Simulation summary

Ta(cyclo[CCHCHCHCH])Cp adsorbed on N-terminated ε-TaN(10-11) by rev-vdW-DF2 (remark: an adsorbate's ring lies on the surface, and has nearly left its metal) => C-H bond length of the adsorbed species 1.14 angstrom
SiBr3CH3 adsorbed on a Si-terminated ZrSi2(021) slab (axes c < a < b) by rev-vdW-DF2 => C-H bond length of the adsorbed species 1.10 angstrom, C-Si bond length of the adsorbed species 1.85 angstrom, maximum Si-Br bond length within the adsorbate 2.25 angstrom
SiH3CH3 adsorbed on Cl-precovered (9.5 nm⁻²) Si-terminated NiSi2(111), 1.15 nm² of surface per periodic cell by rev-vdW-DF2 (remark: the surface itself rearranges) => C-H bond length of the adsorbed species 1.10 angstrom, C-Si bond length of the adsorbed species 1.88 angstrom, Si-H bond length of the adsorbed species 1.49 angstrom